Simulation summary

[DFT (r2SCAN)] BiZnF5 (space group C2/c): energy separation between the two highest valence bands = 0.59 eV